formula & case & functional & remark & result \\
\hline
tin in place of an tantalum atom in amorphous Ru$_{37}$Ta$_{37}$N$_{26}$ & averaged over sites & r2SCAN & not checked against measurements; a learned potential made the glass; only 1 site gave a value; sites were chosen for an easy hop of the host's atom & E$_{m}$ into a neighbouring V_Ta 0.89 eV \\
Be on Ta's site in amorphous Ta2N & mean over sites & RPBE on r2SCAN geometries & not checked against measurements; a learned potential made the glass; sites were chosen for an easy hop of the host's atom & E$_{m}$ into a neighbouring V_Ta 0.74 eV \\
yttrium in place of an tantalum atom in amorphous Ta$_{2}$N & averaged over sites & RPBE on r2SCAN geometries & not checked against measurements; a learned potential made the glass; some hops end in hardly any well; only 2 sites gave a value; sites were chosen for an easy hop of the host's atom & E$_{m}$ into a neighbouring V_Ta 0.55 eV \\
gallium in place of an tantalum atom in amorphous TaN & averaged over sites & PBEsol on r2SCAN geometries & not checked against measurements; a learned potential made the glass; other atoms move most in some hops; only 2 sites gave a value; sites were chosen for an easy hop of the host's atom & E$_{m}$ into a neighbouring V_Ta 0.32 eV \\
lithium in place of an tantalum atom in amorphous TaN & averaged over sites & r2SCAN & not checked against measurements; a learned potential made the glass; some hops end in hardly any well; sites were chosen for an easy hop of the host's atom & E$_{m}$ into a neighbouring V_Ta 0.16 eV \\
copper in place of an tantalum atom in amorphous Ta$_{50}$N$_{32}$O$_{18}$ & averaged over sites & r2SCAN & not checked against measurements; a learned potential made the glass; only 2 sites gave a value; sites were chosen for an easy hop of the host's atom & E$_{m}$ into a neighbouring V_Ta 0.89 eV; relative activation energy for vacancy hopping vs Ta (barrier difference less binding) -0.96 eV \\
iridium in place of an tantalum atom in amorphous TaB$_{2}$ & averaged over sites & RPBE on r2SCAN geometries & not checked against measurements; a learned potential made the glass; sites were chosen for an easy hop of the host's atom & E$_{m}$ into a neighbouring V_Ta 0.75 eV \\
tungsten in place of an tantalum atom in amorphous Ru$_{37}$Ta$_{37}$N$_{26}$ & averaged over sites & r2SCAN & not checked against measurements; a learned potential made the glass; only 2 sites gave a value; sites were chosen for an easy hop of the host's atom & E$_{m}$ into a neighbouring V_Ta 1.67 eV \\
sodium in place of an tantalum atom in amorphous Ta$_{2}$N & averaged over sites & r2SCAN & not checked against measurements; a learned potential made the glass; other atoms move most in some hops; some hops end in hardly any well; only 1 site gave a value; sites were chosen for an easy hop of the host's atom & E$_{m}$ into a neighbouring V_Ta 0.52 eV \\
ruthenium in place of an tantalum atom in amorphous Ru$_{50}$Ta$_{50}$ & averaged over sites & r2SCAN & not checked against measurements; a learned potential made the glass; only 2 sites gave a value; sites were chosen for an easy hop of the host's atom & E$_{m}$ into a neighbouring V_Ta 1.66 eV \\
molybdenum in place of an tantalum atom in amorphous Ta$_{4}$N$_{5}$ & averaged over sites & RPBE on r2SCAN geometries & not checked against measurements; a learned potential made the glass; the electronic state varies in some hops; sites were chosen for an easy hop of the host's atom & E$_{m}$ into a neighbouring V_Ta 1.05 eV; relative activation energy for vacancy hopping vs Ta (barrier difference less binding) 0.39 eV \\
molybdenum in place of an tantalum atom in amorphous Ta$_{4}$N & averaged over sites & r2SCAN & not checked against measurements; a learned potential made the glass; sites were chosen for an easy hop of the host's atom & E$_{m}$ into a neighbouring V_Ta 1.08 eV \\
boron in place of an tantalum atom in amorphous Ru$_{50}$Ta$_{50}$ & averaged over sites & PBEsol on r2SCAN geometries & not checked against measurements; a learned potential made the glass; only 1 site gave a value; sites were chosen for an easy hop of the host's atom & E$_{m}$ into a neighbouring V_Ta 0.86 eV \\
tin in place of an tantalum atom in amorphous Ta$_{75}$Si$_{25}$ & averaged over sites & r2SCAN & not checked against measurements; a learned potential made the glass; some hops end in hardly any well; only 2 sites gave a value; sites were chosen for an easy hop of the host's atom & E$_{m}$ into a neighbouring V_Ta 0.48 eV; relative activation energy for vacancy hopping vs Ta (barrier difference less binding) -0.26 eV \\
palladium in place of an tantalum atom in amorphous Ta$_{2}$N & averaged over sites & r2SCAN & not checked against measurements; a learned potential made the glass; only 2 sites gave a value; sites were chosen for an easy hop of the host's atom & E$_{m}$ into a neighbouring V_Ta 0.25 eV \\
yttrium in place of an tantalum atom in amorphous TaN & averaged over sites & r2SCAN & not checked against measurements; a learned potential made the glass; other atoms move most in some hops; some hops don't start from their lowest state; sites were chosen for an easy hop of the host's atom & E$_{m}$ into a neighbouring V_Ta 0.18 eV; relative activation energy for vacancy hopping vs Ta (barrier difference less binding) -2.42 eV \\